Simulation summary

The etch step (*N)2(*NH)Si(OH) + HCl(g) → (*N)2(*NH)SiCl + H2O(g) (HCl replacing OH) on β-Si3N4(0001) with 6.0 NH2 and 6.0 NH per nm² (1.50 nm² cell) was studied in r²SCAN+rVV10 (remark: so low a frequency is only rough), where its transition-state imaginary frequency ν‡ (lower limit) equals 191 cm-1.

Within r²SCAN+rVV10, the etch step (*O)3Sn(OH) + HF(g) → (*O)3SnF + H2O(g) (HF replacing OH; Sn in place of the reacting Si atom) on hydroxylated α-cristobalite SiO2(101) (4.9 OH/nm², single silanols) (in-plane cell area of 1.63 nm²) (remark: the saddle covers only a later part of the step; so low a frequency is only rough) is found to have a transition-state imaginary frequency ν‡ (lower limit) of 92 cm-1.

Within r²SCAN+rVV10, the etch step (*Si)2(*SiH)SiH + HF(g) + H2O(g) → (*Si)2(*SiH)SiF + H2(g) + H2O(g) (HF replacing H, with H2O as the proton's relay) on Si(100)-(2×1), with one H on each dimer atom (1.18 nm² cell) is found to have a ν_imag of the transition state (lower bound) of 417 cm-1.